Si-N cleavage by F⁻(aq) + NH₄⁺(aq) in Si(NH₂)(OH)₂-N(SiH₃)₂ (SiN cluster model), extra explicit H2O: 3, etchant: 1 mol/L, preassociated, mechanism: associative, path: alternative to lowest found | PBE0-D3(BJ)/SMD//B3LYP-D4 (remark: this method missed its lab check; ωB97M-V's Si-N barriers are far below those from measured etch rates) | Gibbs energy barrier at 25 °C (largest rise from the reactants or any minimum reached first): 58.3 kJ/mol
pristine monoclinic ZrO₂(1̄11), N atom (bonded to 2 C and Zr; one of 2 alike) of intact adsorbed Zr(NMe2)4, areal coverage of 0.75 per square nanometer | r2SCAN+rVV10 (remark: at best metastable, as a reacted form is lower) | shortest bond length N-C: 1.44 Å | longest bond length N-C: 1.45 Å | bond length N-Zr: 2.09 Å | height above the adsorbate-free surface's top heavy atom: 2.7 Å
c-boron nitride, Si_B–C_B pair, charge state +1, total spin 1/2, point group approx. Cs | PBEsol on HSE06 geometries (remark: this charge is never the stable one) | net spin on all the B atoms: 0.21 electrons | net spin on all the C atoms: 0.52 electrons | net spin on all the N atoms: 0.26 electrons | net spin on all the Si atoms: 0.01 electrons
(101̄0)-oriented β-Si₃N₄ covered by NH₂ and NH species at respective areal densities of 4.5 and 4.5 per nm², etch step (*N)2SiF2 + HF(g) → (*N)SiF3 + *NH (HF breaking the Si-N back bond; once the site has reacted with 1 HF), cell area 1.32 nm² | transition-state theory on rev-vdW-DF2//r2SCAN+rVV10 (remark: r2SCAN+rVV10 missed its lab check on barriers) | log10 of the rate of crossing the barrier in s⁻¹ (from the gas at 1 Torr, per free site, 250 °C): -6.2 | log10 of the rate of crossing the barrier in s⁻¹ (from the gas at 1 Torr, per free site, 600 °C): -2.8 | log10 of the rate constant of crossing the barrier in s⁻¹ (from the adsorbed state, 25 °C): -17.2 | log10 of the rate constant of crossing the barrier in s⁻¹ (from the adsorbed state, 250 °C): -4.6 | log10 of the rate constant of crossing the barrier in s⁻¹ (from the adsorbed state, 600 °C): 2.1
a free-standing (001) film of 4 cation layers cut from polar orthorhombic (Pca21) Hf0.5Zr0.5O2, polar axis c, Hf and Zr in alternate planes, 1×2 cell, with 1 × (O²⁻ added on the positive face and O²⁻ taken off on the negative face) per 53 Å² cell | r2SCAN+rVV10 (remark: not checked against measurements; it may have no barrier to the lower form; only metastable; the k-mesh can miss a band edge) | electron affinity (from the bulk band edge, polarization's positive face): 3.11 eV
amorphous In-Zn mixed oxide with a molar In-to-Zn ratio of 2:1, H atom (neighbours Zn at 1.72 Å (which has 3 O), In at 1.87 Å (3 O); nearest O at 2.65 and 2.77 Å) at an O vacancy with one H 3.3 Å away (charge 0; as H on metal; the missing O was bonded to 1 In and 2 Zn; the metals nearest to the vacant site are In at 2.0 Å, In at 2.0 Å, In at 2.6 Å, In at 2.7 Å and In at 3.8 Å) | LAK on r2SCAN geometries (remark: a learned potential made the glass; it may ionize in a larger cell; this form is never the stable one in HSE06) | net s spin on the atom (in its PAW sphere): 0.029 electrons
cluster of 6 Re atoms on α-cristobalite SiO₂(101) terminated by 2.4 OSi(CH3)3 and 2.4 OH groups per square nanometer, lowest-energy geometry found, no chemical reaction with the support | r2SCAN+rVV10 (remark: this method missed its lab check; may include a change of the surface itself; an atom lies within the surface; rests on an intact structure that is metastable against reacting with the surface) | energy per atom relative to the bulk metal: 3.51 eV | binding energy per atom against free atoms (positive if bound): 4.45 eV | energy to split into adsorbed clusters of 4 and 2 atoms: 7.70 eV | energy to split into adsorbed clusters of 3 and 3 atoms: 9.02 eV
Cu (copper) (Fm3̄m, #225), periodically ordered alloy containing 1 Sb_Cu per 16 Cu lattice sites, Cu₁₅Sb, no net charge, symmetry Im-3m, stretched along [110], other stresses zero | r²SCAN | transverse strain (perpendicular to the load and to [001], at 8.8% tensile strain): 2.3 % | transverse strain (perpendicular to the load and to [001], at 10% tensile strain): 3.1 %
GaAlAs₂ (P-4m2) doped with cadmium to 6.8×10²⁰ cm⁻³ (6.25% of the aluminum sites), ordered alloy, periodically repeated neutral dopants, lattice constants fixed at the undoped r2SCAN values, no SOC | r²SCAN (remark: not checked against measurements) | number of free holes per dopant: 1
GaN (gallium nitride), N_Ga center, charge -2, spin 1, about C1 symmetry, nucleus: Ga with 4 N at 1.84 to 2.01 Å, 2.79 Å from the atom with the most spin | PBEsol on HSE06 geometries (remark: the state is in doubt; the ground state is unsure; the isotropic part lacks core polarization) | isotropic ⁶⁹Ga hyperfine coupling a: -7.59 MHz | axial ⁶⁹Ga hyperfine coupling b (A∥ = a + 2b): 0.77 MHz
CH₃CH₂OH adsorbed on the Rh(111) surface precovered with 3.0 × 10^14 CH₂CHCH₂/cm², supercell area of 1.01 nm² | optB88-vdW//rev-vdW-DF2 (remark: the same calculation in rev-vdW-DF2 missed its lab check on clean surfaces) | adsorption energy (negative if bound): -0.70 eV
AlH(CH₃)₂* dissociation to Al(CH₃)₂* and H* on the Al/Co-terminated CoAl(110) surface at a preadsorbed CH₃ coverage of 6.6 nm⁻², supercell area of 0.91 nm² | harmonic transition-state theory on RPBE//rev-vdW-DF2 (remark: the layer rearranges into a higher form than its reference, and a lower one may exist; an adsorbed state may be short-lived) | log10 of the backward rate constant in s⁻¹ (300 °C, per site at unit coverages): 12.2